Computed values

Calculations on the (100) surface of PbSi2C3 in Imm2 (8.2 Å film) with GGA-PBE yield a nearest-neighbor distance averaged over all atoms of 1.913 Å, a film thickness (nucleus to nucleus) of 6.806 Å and a shortest interatomic distance of 1.785 Å. With GGA-PBE, we obtain for the (010) surface of monoclinic ordered Sc<sub>0.75</sub>In<sub>0.25</sub>N in C2/m (6.5 Å thick) a nearest-neighbor distance averaged over all atoms of 2.089 Å, a film thickness (nucleus to nucleus) of 4.826 Å and a shortest interatomic distance of 2.040 Å. With GGA-PBEsol, we obtain for the (110) surface of B2 W<sub>0.5</sub>Mo<sub>0.5</sub> (6.7 Å thick) a nearest-neighbor distance averaged over all atoms of 2.661 Å, a film thickness (nucleus to nucleus) of 4.339 Å and a shortest interatomic distance of 2.643 Å. With GGA-PBEsol, we obtain for the (110) surface of HfGeTe4 in Cmc21 (3.8 Å film) a nearest-neighbor distance averaged over all atoms of 2.681 Å, a film thickness (nucleus to nucleus) of 4.277 Å and a shortest interatomic distance of 2.594 Å. With GGA-PBEsol, we obtain for the (11-20) surface of rhombohedral ordered Ga<sub>0.5</sub>Al<sub>0.5</sub>N in R3m (4.7 Å thick) a nearest-neighbor distance averaged over all atoms of 1.836 Å, a film thickness (nucleus to nucleus) of 3.268 Å and a shortest interatomic distance of 1.798 Å. With GGA-PBE, we obtain for the (110) surface of CsCl-type ScRu (4.5 Å thick) a nearest-neighbor distance averaged over all atoms of 2.644 Å, a film thickness (nucleus to nucleus) of 2.289 Å and a shortest interatomic distance of 2.644 Å. With rev-vdW-DF2, we obtain for a 2D form of monoclinic FePTe<sub>3</sub> in C2/m (number of layers: 1) a nearest-neighbor distance averaged over all atoms of 2.483 Å, a vertical height h between the lowest and highest atoms of 3.020 Å and a lattice constant a of 6.650 Å. Calculations on the (11-20) surface of rhombohedral WSiC<sub>2</sub> in R3m (7.8 Å thick) with GGA-PBE yield a nearest-neighbor distance averaged over all atoms of 1.897 Å, a film thickness (nucleus to nucleus) of 6.527 Å and a shortest interatomic distance of 1.807 Å. Calculations on the (100) surface of rutile vanadium(IV) oxide (9.1 Å thick) with GGA-PBEsol (remark: doubtful) yield a nearest-neighbor distance averaged over all atoms of 1.827 Å, a film thickness (nucleus to nucleus) of 8.784 Å and a shortest interatomic distance of 1.741 Å. With GGA-PBEsol, we obtain for a (0001)-oriented film of titanium (Ti) (ca. 9 Å thick, outermost titanium exchanged for silver) a nearest-neighbor distance averaged over all atoms of 2.781 Å, a vertical height h between the lowest and highest atoms of 6.714 Å and a distance from a substituent to the closest unsubstituted atom of the slab of 2.824 Å. Calculations on the (001) surface of orthorhombic CrNb<sub>2</sub>CN<sub>2</sub> in Immm (18.4 Å thick) with GGA-PBEsol yield a nearest-neighbor distance averaged over all atoms of 2.089 Å, a film thickness (nucleus to nucleus) of 16.82 Å and a shortest interatomic distance of 2.017 Å. With GGA-PBE, we obtain for the (10-10) surface of In in R-3m (9.3 Å film) a nearest-neighbor distance averaged over all atoms of 3.104 Å, a film thickness (nucleus to nucleus) of 7.967 Å and a shortest interatomic distance of 3.045 Å. With GGA-PBEsol, we obtain for the (11-20) surface of trigonal Ge<sub>3</sub>C in P3m1 (7.2 Å thick) a nearest-neighbor distance averaged over all atoms of 2.080 Å, a film thickness (nucleus to nucleus) of 6.900 Å and a shortest interatomic distance of 1.909 Å. Calculations on the (110) surface of tetragonal ordered Sc<sub>0.5</sub>Al<sub>0.5</sub>N in P4/mmm (8.7 Å thick) with GGA-PBE yield a nearest-neighbor distance averaged over all atoms of 2.078 Å, a film thickness (nucleus to nucleus) of 6.591 Å and a shortest interatomic distance of 1.982 Å. Calculations on the (110) surface of tetragonal ordered Ba<sub>0.5</sub>Sr<sub>0.5</sub>O in P4/mmm (10.7 Å thick) with GGA-PBEsol yield a nearest-neighbor distance averaged over all atoms of 2.531 Å, a film thickness (nucleus to nucleus) of 8.262 Å and a shortest interatomic distance of 2.409 Å. Calculations on the (001) surface of tetragonal Ta<sub>2</sub>NbC<sub>3</sub> in I4/mmm (13.4 Å thick) with GGA-PBEsol yield a nearest-neighbor distance averaged over all atoms of 2.168 Å, a film thickness (nucleus to nucleus) of 11.27 Å and a shortest interatomic distance of 2.064 Å. Calculations on the (100) surface of monoclinic ordered Zr<sub>0.5</sub>Ti<sub>0.5</sub>O<sub>2</sub> in C2/m (5.2 Å thick) with GGA-PBE yield a nearest-neighbor distance averaged over all atoms of 1.921 Å, a film thickness (nucleus to nucleus) of 3.593 Å and a shortest interatomic distance of 1.817 Å. Calculations on a (11-20)-oriented film of hafnium diboride (HfB<sub>2</sub>) (ca. 8 Å thick, outermost hafnium exchanged for magnesium) with GGA-PBEsol yield a nearest-neighbor distance averaged over all atoms of 1.952 Å, a vertical height h between the lowest and highest atoms of 6.472 Å and a distance from a substituent to the closest unsubstituted atom of the slab of 2.552 Å. Calculations on the (111) surface of L12 LaPd3 in Pm-3m (4.9 Å film) with GGA-PBE yield a nearest-neighbor distance averaged over all atoms of 2.853 Å, a film thickness (nucleus to nucleus) of 2.850 Å and a shortest interatomic distance of 2.801 Å. With PBE+D3(BJ), we obtain for a 2D form of rhombohedral Sb<sub>2</sub>SeTe<sub>2</sub> in R3m (number of layers: 1) a nearest-neighbor distance averaged over all atoms of 2.942 Å, a vertical height h between the lowest and highest atoms of 7.278 Å and a lattice constant a of 4.149 Å. With GGA-PBEsol, we obtain for the (11-20) surface of α-nickel sulphide in P6<sub>3</sub>/mmc (5.1 Å thick) a nearest-neighbor distance averaged over all atoms of 2.215 Å, a film thickness (nucleus to nucleus) of 3.420 Å and a shortest interatomic distance of 2.197 Å. With LDA, we obtain for the (11-20) surface of trigonal GaAlAsSb in P3m1 (8.3 Å thick) a nearest-neighbor distance averaged over all atoms of 2.461 Å, a film thickness (nucleus to nucleus) of 7.027 Å and a shortest interatomic distance of 2.397 Å. With GGA-PBE, we obtain for the (11-20) surface of trigonal Ga<sub>2</sub>AlAs<sub>2</sub>Sb in P3m1 (6.3 Å thick) a nearest-neighbor distance averaged over all atoms of 2.515 Å, a film thickness (nucleus to nucleus) of 4.980 Å and a shortest interatomic distance of 2.453 Å. With LDA, we obtain for the (11-20) surface of rhombohedral cesium dichloroiodate (CsICl<sub>2</sub>) in R-3m (12.0 Å thick) a nearest-neighbor distance averaged over all atoms of 2.764 Å, a film thickness (nucleus to nucleus) of 9.271 Å and a shortest interatomic distance of 2.532 Å. With GGA-PBE, we obtain for the (111) surface of bcc elemental iron in Im-3m (9.0 Å thick) a nearest-neighbor distance averaged over all atoms of 2.406 Å, a film thickness (nucleus to nucleus) of 8.048 Å and a shortest interatomic distance of 2.372 Å. Calculations on the (110) surface of tetragonal NaBi in P4/mmm (9.6 Å thick) with GGA-PBEsol yield a nearest-neighbor distance averaged over all atoms of 3.249 Å, a film thickness (nucleus to nucleus) of 7.600 Å and a shortest interatomic distance of 3.144 Å. With LDA, we obtain for the (110) surface of tetragonal ordered Mg<sub>0.5</sub>Zn<sub>0.5</sub>O in P4/mmm (10.5 Å thick) a nearest-neighbor distance averaged over all atoms of 2.088 Å, a film thickness (nucleus to nucleus) of 8.503 Å and a shortest interatomic distance of 2.073 Å. With PBE+D3(BJ), we obtain for a sheet of Bi3SbTe6 in Pm (2 layers) a nearest-neighbor distance averaged over all atoms of 3.056 Å, a vertical height h between the lowest and highest atoms of 17.65 Å and an avg. interlayer spacing of 10.12 Å. Calculations on the (010) surface of monoclinic ordered In<sub>0.5</sub>Ga<sub>0.5</sub>Sb in Cm (8.7 Å thick) with GGA-PBE yield a nearest-neighbor distance averaged over all atoms of 2.837 Å, a film thickness (nucleus to nucleus) of 6.580 Å and a shortest interatomic distance of 2.725 Å. Calculations on the (11-20) surface of BeTiB in P-6m2 (6.6 Å film) with GGA-PBE yield a nearest-neighbor distance averaged over all atoms of 2.002 Å, a film thickness (nucleus to nucleus) of 5.136 Å and a shortest interatomic distance of 1.831 Å. Calculations on the (11-20) surface of trigonal HfWC in P3m1 (4.6 Å thick) with GGA-PBEsol yield a nearest-neighbor distance averaged over all atoms of 2.087 Å, a film thickness (nucleus to nucleus) of 3.146 Å and a shortest interatomic distance of 2.002 Å. With GGA-PBEsol, we obtain for the (11-20) surface of rhombohedral thallium arsenic selenide (Tl<sub>3</sub>AsSe<sub>3</sub>) in R3m (4.9 Å thick) a nearest-neighbor distance averaged over all atoms of 2.656 Å, a film thickness (nucleus to nucleus) of 5.036 Å and a shortest interatomic distance of 2.389 Å.